* (101)-oriented alpha-cristobalite SiO$_{2}$ with 4.9 Q3 Si-OH surface sites per nm², band of the rock of CH3 bonded to C (mixed with the wag of CH2 bonded to C and Zn; C-C stretch of CH3 bonded to C; the lower in wavenumber of 2 such; one mode per cell) at the reacting site after the step O-SiMe3* + ZnEt2 → O-ZnEt* + SiMe3Et (earlier: SiMe3(NMe2) binds at O-H and loses NMe2 as HNMe2), simulation cell of 1.6 nm²: r²SCAN+rVV10 (remark: the product may have lower forms) proportion of the band due to the named motion 41 %